First-principles data

According to rev-vdW-DF2, gaseous Hf(C9H13)(C5H5)Cl2 (C9H13 has SMILES CCCCc1ccc[cH-]1) (from the crystal with space group Pna21, 4 formula units per primitive cell, hypothetical packing copied from the Zr analogue) has a μ of 3.96 D, a mean r(Hf–Cl) of 2.401 Å and a mean r(Hf–C) of 2.507 Å.

At the ωB97X-D3(BJ) level, gaseous Rh(cod)I (cod: 1,5-cyclooctadiene) shows a μ of 6.06 D.

According to ωB97X-D3(BJ), gaseous W(CH3O)Cl4 has a μ of 4.36 D.

According to ωB97M-V without VV10//ωB97X-D3(BJ), gaseous CHF2CN (name: difluoroacetonitrile) has a dipole moment μ of 2.51 D and a static isotropic electronic polarizability α_iso of 4.64 Å^3.

At the ωB97M-V without VV10//ωB97X-D3(BJ) level, gaseous InFBr2 (name: dibromofluoroindium) shows a dipole moment μ of 1.43 D.

At the PBE0-D3(BJ) level, gaseous Rh(allyl)(chd) (chd: 1,3-cyclohexadiene) shows a molecular dipole moment of 0.71 D, an E_HOMO of -5.72 eV, a calculated HOMO–LUMO gap of 4.62 eV, a zero-point energy (ZPE) of 512.0 kJ/mol, a standard molar entropy at 298 K of 409 J/(mol K) and a harmonic wavenumber of the strongest infrared band of 3026 cm⁻¹.

According to PBE0-D3(BJ), gaseous P(tBu)3 has a molecular dipole moment of 1.17 D, an E_HOMO of -5.85 eV, a calculated HOMO–LUMO gap of 5.64 eV, a zero-point energy (ZPE) of 969.5 kJ/mol, a standard molar entropy at 298 K of 523 J/(mol K) and a harmonic wavenumber of the strongest infrared band of 3039 cm⁻¹.

According to PBE0-D3(BJ), gaseous Li(NH2) has a molecular dipole moment of 4.85 D, an E_HOMO of -4.71 eV, a calculated HOMO–LUMO gap of 3.76 eV, a zero-point energy (ZPE) of 61.7 kJ/mol, a standard molar entropy at 298 K of 224 J/(mol K) and a harmonic wavenumber of the strongest infrared band of 835 cm⁻¹.